r2SCAN+rVV10 run on ScZr2Ru4Bi intermetallic (I4/mmm) finished: mean atomic volume = 17 Å3/atom
HSE06 run on Rb2KGaO(O2)2 (P-1) finished: theoretical lowest direct bandgap = 4.68 eV, bandgap calculated with spin–orbit coupling (SOC) = 4.63 eV
r2SCAN+rVV10 run on zinc tin oxide (Zn2SnO4) (P4_122) finished: rigidity modulus = 64 GPa, Young's modulus E = 172 GPa
r2SCAN run on (021)-oriented Ga15AlHfSn7O40 surface (P1) finished: surface energy σ = 1.1 J/m^2
r2SCAN run on magnesium nickel arsenide (MgNi4As2) (P4_2/mnm), (101) facet, non-spin-polarized finished: workfunction = 4.3 eV
HSE06 run on lithium barium aluminum nitride (LiBaAl3N4) (P4_2/m) finished: theoretical lowest direct bandgap = 3.60 eV
r2SCAN+rVV10 run on Ra2InSb2F (P-4m2) finished: bulk modulus B0 = 42 GPa
r2SCAN run on strontium palladium carbide (SrPdC4) (P6/mmm) finished: average surface energy γ_avg of the Wulff particle = 0.58 J/m^2, area fraction of the dominant facet family in the Wulff shape = 67 %, Wulff shape flatness = 6.6, elongation of the Wulff shape = 1, sphericity of the Wulff shape = 0.56, E_f of a 5 nm nanoparticle = -0.064 eV/atom